DFT results

Q: What does rev-vdW-DF2//r2SCAN+rVV10 give for the etch step (*N)(*O)2Si(NH2) + HCl(g) → (*O)2SiCl(NH2) + *NH (HCl breaking the Si-N back bond) on a-Si2N2O slab carrying 1.7 NH2, 3.4 OH and 3.4 NH per nm² of surface (reacting Si: initial d(Si-O) = 1.63, 1.64 Å, d(Si-N) = 1.71, 1.72 Å, 1.72 Å bond broken, 1.18 nm² supercell) (remark: r2SCAN+rVV10 missed its lab check on barriers; its edge-sharing tetrahedra may be unusually reactive; one patch of a glass that a learned potential made; one site of one small amorphous model; the surface is metastable, as it has a lower form)?
A: The TS energy relative to isolated reactants is 0.53 eV and the reverse barrier from an intermediate is 0.74 eV.

Task: estimate the r2SCAN meta-GGA result for a nearest-neighbor Ti_Si–C_Si pair in β-Si3N4 (spin-polarized, total moment 1 μB at charge state -1 and 0 μB at charge state -2, not the lowest-energy structure but a metastable one at charge state -2) (remark: it has rearranged away from the named sites; this method missed its lab check).
Answer: (-/2-) double acceptor level above the valence band 3.60 eV and (-/2-) double acceptor level below the conduction band 1.39 eV

Q: What does HSE06 on r2SCAN geometries give for an O atom (bonded to 1 In, 1 Ga and 1 Zn; 3.82 Å from the defect) at interstitial H (charge +1; as a hydroxyl; nearest metals Zn at 2.3 Å, In at 2.4 Å, Ga at 2.6 Å, In at 2.6 Å and Ga at 2.8 Å) in amorphous oxide with a metal composition of In:Ga:Zn = 1:2:1 (remark: such values missed their lab check; a learned potential made the glass)?
A: The ¹⁷O quadrupolar coupling constant C_Q is 3.92 MHz.

Q: What does DD-PBE0 on HSE06 geometries give for zirconium-site vanadium in monoclinic ZrO2 (P21/c) (charge 0, spin 1/2, about C1 symmetry, nucleus: O with 1 V at 1.76 Å and 2 Zr at 2.27 to 2.28 Å, 1.76 Å from the atom with the most spin)?
A: The ¹⁷O isotropic hyperfine coupling constant is 7.57 MHz, the ¹⁷O dipolar hyperfine coupling T (A∥ = a_iso + 2T) is 3.42 MHz, the ¹⁷O quadrupolar coupling constant CQ is -1.73 MHz and the Voronoi atomic spin population ρ is -0.043 electrons.

Q: What does LC-ωPBE give for a Si dangling bond (backed by three Si, a centre of the Pb family) near the interface of SiO2 on Si(001) (model 2) (1.1 Å into the Si from interface 1, total charge 0, reaction: Si• + H2 → Si-H + H) (remark: one path at one site in one model; the same calculation in HSE06 missed its lab check)?
A: The ΔE_rxn (separated reactants → separated products) is 1.04 eV.

Q: What does TASK give for interstitial oxygen near the interface between amorphous Al2O3 and the underlying amorphous InGaZnO4 (1.5 Å into the amorphous InGaZnO4 from interface 2, bonded to 1 In + 2 O at charge +2, bonded to 1 Al + 1 Ga + 1 In + 1 Zn at charge -2) (remark: one site in one model; the glass itself may hold the carrier; includes a wider rearrangement of the stack; not converged with the cell's size; its depth differs with its charge; the same calculation in HSE06 missed its lab check)?
A: The (+1/-2) charge transition level above the VBM of amorphous InGaZnO4 is 0.60 eV.

Q: What does ωB97M-V/SMD//B3LYP-D4 with no outer waters give for [Co(C2H3O2)2(H2O)4]+ in water (octahedral, singlet, ligand bound by 2 carboxyl O; ligand, in any protonation state: acetate)?
A: The partial charge on Co from IAO population analysis is 1.48 e, the mean intrinsic atomic orbital charge per acetate ligand is -0.54 e, the ⟨q_IAO⟩ of the H₂O ligands is 0.15 e and the IAO partial charge of the most positively charged hydrogen atom is 0.449 e.

Q: What does LC-ωPBE-D3(BJ)/SMD//B3LYP-D4 with no outer waters give for the aqueous conversion of [Hg(C3H4N2)2(H2O)2]²⁺ (roughly seesaw, singlet, ligand bound by 2 ring N, protonated at ring N ×2) to [Hg(C3H4N2)2(H2O)]²⁺ (T-shaped, singlet, ligand bound by 2 ring N, protonated at ring N ×2) (balanced by liquid water; ligand, in any protonation state: imidazole) (remark: not checked against measurements)?
A: The standard Gibbs energy difference (products − reactants) at 25 °C is -7.5 kJ mol⁻¹.

Task: estimate the HSE06 hybrid DFT result for Mn on Ti's site in rutile TiO2 (P42/mnm) (net spin 3 μB at charge 0 and 4 μB at charge -1) (remark: depends on the cell's size).
Answer: total mass-weighted distortion ΔQ (0/-1) 2.86 amu^½ Å and maximum displacement of any atom between the q = 0 and q = -1 geometries 0.17 Å

Task: estimate the r2SCAN meta-GGA result for an O atom (bonded to 2 In and 2 Zn; 2.98 Å from the defect) at an O vacancy holding two H (charge 0; as two H on metals; the missing O was bonded to 4 Zn; nearest metals Zn at 1.9 Å, Zn at 1.9 Å, Zn at 2.3 Å, Zn at 2.4 Å and Zn at 3.1 Å) in a-InZnO (In:Zn = 1:5) (remark: not checked against measurements; a learned potential made the glass; with the core hole its sign may differ).
Answer: initial-state O 1s core-level binding energy shift relative to the O average in the defect-free film 0.36 eV and O 1s binding energy shift in the initial-state approximation, relative to the same atom without the defect 0.45 eV

Task: estimate the HSE06 on r2SCAN geometries result for an H atom (neighbours Ga at 1.55 Å (which has 3 O); nearest O at 2.48 and 2.49 Å) at an O vacancy with one H 3.9 Å away (charge 0; as H on metal; the missing O was bonded to 2 Ga and 1 Zn; the metals nearest to the vacant site are Zn at 1.4 Å, Ga at 1.9 Å, Ga at 2.3 Å, Zn at 3.1 Å and Zn at 3.7 Å) in amorphous In-Ga-Zn oxide (In:Ga:Zn = 1:3:2) (remark: not checked against measurements; a learned potential made the glass; this form is never the stable one in HSE06).
Answer: Fermi contact term of the ¹H hyperfine interaction 1.4 MHz, ¹H HFCC (smallest-magnitude principal component) 0.5 MHz, principal ¹H hyperfine coupling constant of intermediate magnitude 0.6 MHz and ¹H A-tensor principal value (largest by absolute value) 3.1 MHz

Task: estimate the r2SCAN meta-GGA result for Lu-substituted polar orthorhombic HfO2 with Lu on 6.25% of cation sites and 1.56% of the O sites vacant to compensate it (in-plane lattice fixed to the polar phase's (001) plane at -2% biaxial strain, most stable orientation of this phase, one Hf30Lu2O63 special quasirandom structure) (remark: not checked against measurements).
Answer: shortest axis of the pseudocubic unit cell 4.940 Å, intermediate pseudocubic lattice parameter 5.149 Å and largest pseudocubic lattice parameter 5.276 Å